First-principles data

formula, space group, functional, calculated excess of the least direct gap over the band gap in GLLB-SC [eV]
NbSeS₃, P1, GLLB-SC, 0.42